Experimentally, Ti (P63/mmc) has a bulk modulus of 110 GPa (polycrystal, 99.0% Ti, annealed bar). Within DFT-LDA, fcc titanium is found to have a bulk modulus of 121 GPa. Within GGA-PBEsol, B6AsSb5 (Cm) is found to have a volume of 17.2 Å³/atom.